{"compound": "Ge1 Mn1 Yb1", "space_group": "Pnma", "method": "DFT-r2SCAN", "unscreened plasma energy of free electrons [eV]": 1.09, "least unscreened plasma energy over polarisations [eV]": 0.91, "lowest plasmon [eV]": 14.86, "sunlight absorbed by an opaque piece [%]": 54, "daylight through a 10 nm film [%]": 27, "width of hyperbolic range [eV]": 0.00}
{"compound": "In1 Se3 Sn1", "space_group": "P-31m", "method": "r2SCAN+rVV10", "volume [Å³ per atom]": 27.8}